gas-phase dissociative electron attachment e⁻ + GeCl(OMe) → Ge(OMe) + Cl⁻ | CCSD(T)//ωB97X-D3(BJ) (remark: not checked against measurements) | 0 K thermochemical threshold energy: 0.75 eV
CH$_{3}$CH$_{2}$CH$_{2}$C on the Si-terminated (10$\bar{1}$2) surface of NbSi$_{2}$ | RPBE//rev-vdW-DF2 (remark: the same calculation in rev-vdW-DF2 missed its lab check) | formation energy relative to CH$_{4}$(g) and H$_{2}$(g): 3.61 eV
low-density a-InGaZnO$_{4}$ (ρ = 4.75 g/cm³), In atom (bonded to 5 O; 3.82 Å from the defect) at an O vacancy holding one H (charge +1; as H on metal; the missing O was bonded to 2 In and 1 Ga; nearest metals Ga at 1.7 Å, In at 2.1 Å, Zn at 3.3 Å, In at 3.4 Å and In at 3.6 Å) | HSE06 on r²SCAN geometries (remark: such values missed their lab check, which had only other elements; a learned potential made the glass; includes a lasting rearrangement of the glass) | C_Q (e²qQ/h) of ¹¹⁵In: -113 MHz
cubic Cu in Fm$\bar{3}$m, N adatom on the (100) surface, unreconstructed vicinal (9 $\bar{1}$ 1) surface, steps along [011], terrace width 11.4 Å, one N per 7.6 Å of step length, N at a step site, bound to 2 step-edge and 1 step-foot Cu atoms | DFT (PBEsol) | vertical position with respect to the bulk-terminated step edge (positive upward): 0.18 Å | in-plane offset Δx from the unrelaxed step edge in the step-down direction: 1.06 Å | minimum N-Cu distance: 1.80 Å
reaction Al(acac)(CH3)* → Al(acac)* + CH3* on Ru(0001), acac: acetylacetonate | RPBE//rev-vdW-DF2 (remark: this method puts whole depositions too far uphill) | ΔE of reaction with adsorbates at infinite separation: 0.58 eV
quartz (SiO$_{2}$) in P3$_{2}$21, Si vacancy defect complexed with the H interstitial, charge 0, spin 1/2, about C1 symmetry, nucleus: O with 1 O at 1.33 Å, part of the defect and with the most spin | r²SCAN on HSE06 geometries (remark: in a test radical the isotropic part was over 25% off the all-electron value) | isotropic hyperfine interaction with the oxygen-17 nucleus: -85.9 MHz | ¹⁷O axial hyperfine parameter b with A∥ = a + 2b: -121 MHz
amorphous Si$_{3}$N$_{4}$ surface with 4.3 NH$_{2}$ nm⁻² and 4.3 NH nm⁻², reaction N-H* + HfCl4 → N-HfCl3* + HCl at a full inhibitor layer of benzotriazole (bound by benzotriazole + NH2* → C6H4N3* + NH3; 3.4 per nm²), less one molecule per cell,, cell footprint 1.16 nm² | r²SCAN+rVV10 (remark: not checked against measurements; its edge-sharing tetrahedra may be unusually reactive; one patch of a glass that a learned potential made; the slab has a lower form) | ΔE, separated reactants → separated products: 0.36 eV
HO$_{2}$⁻-induced Si–O scission in SiF$_{3}$-OSi(OH)$_{3}$ (a cluster mimicking SiO$_{2}$) in aqueous medium via a pathway that preserves the reagent's O–O bond, 3 additional explicit water molecules, 1 M etchant, associative mechanism | PBE0-D3(BJ)/SMD//B3LYP-D4 (remark: this method missed its lab check; in ωB97M-V/SMD it lies below a neighboring minimum, so is no barrier from that side) | G$_{rel}$ of the 2nd TS (H transfer, 25 °C, reference: reactants at infinite separation): -24.8 kJ mol⁻¹
amorphous Al2O3 with 7.2 OH per nm², reaction Mo(CO)6 → Mo(CO)5* + CO at a full inhibitor layer of ethanethiol (bound by EtSH + OH* → C2H5S* + H2O; 4.5 per nm²), less one molecule per cell,, 1.11 nm² cell, gas at 10 Pa | transition-state theory on ωB97M-V//r²SCAN+rVV10 (remark: not checked against measurements; one patch of a glass that a learned potential made; the slab has a lower form; with estimated vibrations) | log10 of net reaction events per site per second at 150 °C, disregarding competing reactions: -7.8 | log10 of net reaction events per site per second at 250 °C, disregarding competing reactions: -6.5 | log10 of net reaction events per site per second at 350 °C, disregarding competing reactions: -5.6
the gas-phase protolysis Cu(iPr-amd) + N2H4 → Cu(NH2NH) + HiPr-amd, HiPr-amd: N,N'-diisopropylacetamidine, iPr-amd: N,N'-diisopropylacetamidinate | transition-state theory with Eckart tunneling on PW6B95-D3(BJ)//ωB97X-D3(BJ) (remark: the same calculation in ωB97M-V missed its lab check on rates; in ωB97M-V at 300 °C it's limited by the products' separation, so only an upper bound; overstated, as the saddle lies below the reactants; the pair may be trapped as a complex) | log10 of the high-pressure-limit rate constant (cm³ molecule⁻¹ s⁻¹) at 100 °C: -18.4 | log10 of the high-pressure-limit rate constant (cm³ molecule⁻¹ s⁻¹) at 200 °C: -16.2 | log10 of the high-pressure-limit rate constant (cm³ molecule⁻¹ s⁻¹) at 300 °C: -14.8 | log10 of the high-pressure-limit rate constant (cm³ molecule⁻¹ s⁻¹) at 400 °C: -13.7
diamond cubic Si, Pd at a substitutional site, total magnetic moment 0 μB for q = +2 and 1 μB for q = +1 | DD-r²SCAN (remark: such values missed their lab check) | spectral width of the emission at T = 0 K (e⁻ capture, initial q = +2): 0.10 eV
beta-MoSi$_{2}$, Li interstitial | r2SCAN meta-GGA (remark: may be far off, from a poor partition) | QTAIM charge of the Li atom with the defect in the +1 charge state: 0.71 e
amorphous Ga2O3, O atom (neighbours Ga at 1.89 Å (which has 5 O), Ga at 1.89 Å (4 O), Ga at 1.94 Å (4 O); 2.77 Å from the defect) at an O vacancy (charge +1; the missing O was bonded to 3 Ga; nearest metals Ga at 1.7 Å, Ga at 2.1 Å, Ga at 2.4 Å, Ga at 2.6 Å and Ga at 3.3 Å) | LAK on r²SCAN geometries (remark: not checked against measurements; a learned potential made the glass; this form is never the stable one in HSE06) | A$_{iso}$(¹⁷O): -74.8 MHz | smallest-magnitude principal value of the ¹⁷O hyperfine tensor: -64.1 MHz | intermediate-magnitude principal value of the ¹⁷O hyperfine tensor: -64.3 MHz | ¹⁷O HFC tensor principal value of greatest magnitude: -96.0 MHz
gaseous SnF4 | PBE0-D3(BJ) | dipole moment: 0.01 D | orbital energy of the HOMO: -12.44 eV | calculated energy difference between the LUMO and the HOMO: 8.80 eV | E$_{ZPE}$: 21.2 kJ mol⁻¹ | standard entropy S° at 298 K: 325 J/(mol K) | harmonic frequency of the strongest IR band: 686 1/cm
an O vacancy in amorphous In-Ga-Zn oxide (In:Ga:Zn = 10:1:1), 177-atom sample no. 3, Fermi level at the conduction band minimum, against ½O2 | DD-PBE0 (remark: a learned potential made the glass; not checked against measurements; corrected for the glass's own relaxation) | E$_{f}$ + E$_{m}$ (lowest formation energy, long-range migration barrier), q = +2: 2.79 eV
MgO in Fm-3m, Co on Mg's site, charge +1, no free-carrier scattering | r²SCAN + T-matrix and Boltzmann transport (remark: this method missed its lab check on dopants that give free carriers; the defect's scattering is probably a little low) | phononic thermal conductivity at 300 K with 1 × 10¹⁷ defects per cubic centimeter: 53.8 W/mK | lattice thermal conductivity at 300 K for a defect concentration of 1 × 10¹⁸ cm⁻³: 53.7 W/mK | κ$_{lat}$(300 K) at a defect concentration of 1×10¹⁹ cm⁻³: 52.9 W/mK | κ$_{L}$ at 300 K with 1 × 10²⁰ defects/cm³: 47.1 W/mK | lattice thermal conductivity at 300 K for a defect concentration of 1 × 10²¹ cm⁻³: 29.4 W/mK
the reaction SiH2Cl2* → SiH2Cl* + Cl* on Mo(110) | optB88-vdW//rev-vdW-DF2 (remark: not checked against measurements) | ΔE of reaction with adsorbates at infinite separation: -0.93 eV
hydroxylated monoclinic ZrO$_{2}$($\bar{1}$11) facet bearing 4.5 bridging OH groups per square nanometer, reaction Ru(tmm)(CO)3 → Ru(tmm)(CO)2* + CO (Ru(tmm)(CO)3 = tricarbonyl(trimethylenemethane)ruthenium) at a full inhibitor layer of butanal (bound by butanal + H* → C4H9O*; 3.0 per nm²), less one molecule per cell,, 1.33 nm² supercell, gas pressure 10 Pa | transition-state theory on HSE06-D3(BJ)//r²SCAN+rVV10 (remark: not checked against measurements; with estimated vibrations) | log10 of net reaction events per site per second at 150 °C, disregarding competing reactions: -13.1 | log10 of net reaction events per site per second at 250 °C, disregarding competing reactions: -10.9 | log10 of net reaction events per site per second at 350 °C, disregarding competing reactions: -9.3
the reaction Ir(MeCp)(cod)* + O* → Ir(cod)* + cyclo[C(CH3)(O)CHCHCHCH]* on Ir(211), cod: 1,5-cyclooctadiene | RPBE//rev-vdW-DF2 (remark: the saddle is only one stage's, and another may be higher; a much lower path may exist; DFT didn't follow the whole path) | activation energy relative to the separately adsorbed reactants: 2.77 eV
Pca2_1 HfO$_{2}$ (011) slab in vacuum (8 cation layers), polar axis [001], NH occupying surface O sites at a coverage of 1 per 37 Å² on each face | r²SCAN+rVV10 (remark: not checked against measurements; includes the effect of the field from its faces' net charge; it may have no barrier to the lower form; rough, as the bare film leaves this phase; only metastable) | total-energy change per substitution of NH for O on the bare film, with uptake of NH$_{3}$ and release of H$_{2}$O (negative when energetically favoured): 1.884 eV
Si0.5Ge0.5(100)-(2×1), with one H on each dimer atom, reaction GeH4 → GeH3* + H* (opening one of the surface's Si-Ge bonds), 1.22 nm² cell, gas at 10 Pa | transition-state theory on optB88-vdW//r²SCAN+rVV10 (remark: r2SCAN+rVV10 missed its lab check on sticking probabilities; one random arrangement of the alloy; with estimated vibrations) | log10[k(250 °C)/s⁻¹] for the adsorbed precursor state reacting: -5.4
gaseous GeHF2Cl, name: chlorodifluorogermane | CCSD(T)//ωB97X-D3(BJ) (remark: not checked against measurements) | adiabatic ionization energy: 12.06 eV | electron affinity (adiabatic): 0.85 eV | anion VDE: 3.12 eV
molecule of O$_{2}$ occupying an interstice in an amorphous oxide of Ga and Zn in the atomic ratio 1:5, E$_{F}$ at CBM, vs. O$_{2}$(g), site bordering a void, molecular O$_{2}$ with S = 1 for q = 0, one O without metal bonds, the other with O–Zn bond length 2.47 Å | r2SCAN meta-GGA (remark: a learned potential made the glass; not checked against measurements, and a related check on crystals missed; without dispersion; one site in one model) | E$_{form}$, charge state 0: 0.57 eV | E$_{form}$, charge state -1: 0.03 eV
cyclo-CH$_{2}$CH$_{2}$CH$_{2}$CHCH adsorption structure on NiAl(110) with Al/Ni surface termination | rev-vdW-DF2 (remark: this method missed its lab check on binding energies) | ΔG$_{ads}$ (harmonic approximation, 200 °C, 10 Pa): 0.67 eV | ΔG$_{ads}$ (harmonic approximation, 300 °C, 10 Pa): 0.90 eV | ΔG$_{ads}$ (harmonic approximation, 400 °C, 10 Pa): 1.14 eV